Computed values

| crystal | symmetry | method | modulus of rigidity (G) [GPa] | Young's modulus E [GPa] |
|---|---|---|---|---|
| K2Ca4AuSnSb2 | I4/mmm, No. 139 | r2SCAN+rVV10 | 14 | 36 |
| KCr3Ir2S8 | C2/m, No. 12 | r²SCAN | 35 | 89 |
| BeHgGe2As4 | I-4 | r2SCAN+rVV10 | 42 | 106 |
| HfGeBi | P4/nmm, No. 129 | r²SCAN | 67 | 164 |
| TaPt5Be | P4/mmm, No. 123 | r²SCAN | 100 | 264 |
| BaIrGa4 | Pmma, No. 51 | r²SCAN | 33 | 83 |
| CsPt2Te3 | P-3m1, No. 164 | r2SCAN+rVV10 | 13 | 34 |
| Sc3As2Se | Immm, No. 71 | GGA-PBEsol | 61 | 149 |
| Hf8In4N5 | P-6m2, No. 187 | r²SCAN | 98 | 243 |
| Ta2WC3 | P-3m1 | r²SCAN | 216 | 538 |
| HfNb4Si2Sb | C2/m, No. 12 | r²SCAN | 94 | 239 |
| Ba2PdO3 | Immm | r2SCAN+rVV10 | 49 | 126 |
| Pd5Se4 | I4/m | LDA | 18 | 52 |
| Ta2WB2 | P4/mbm | r²SCAN | 224 | 539 |
| Mg2Al4B2O11 | C2/c, No. 15 | r²SCAN | 67 | 173 |
| K2LiYH6 | Fm-3m | r²SCAN | 14 | 35 |
| NaCr2Te4 | R-3m | r2SCAN+rVV10 | 17 | 44 |
| Nb6O | Fddd, No. 70 | r²SCAN | 64 | 174 |
| Pt4InSn3 | P63/mmc, No. 194 | r²SCAN | 44 | 121 |
| SrCu2ThS4 | P2/m, No. 10 | r²SCAN | 25 | 65 |
| CuGa2PN4 | Pmn21, No. 31 | r²SCAN | 106 | 272 |
| U2GeSe | C2/c, No. 15 | r2SCAN+D4 | 44 | 110 |
| Ta36AuSi17C18 | R3m, No. 160 | r²SCAN | 116 | 299 |
| Ca10(O2)(PO4)6 | P-3 | r²SCAN | 50 | 127 |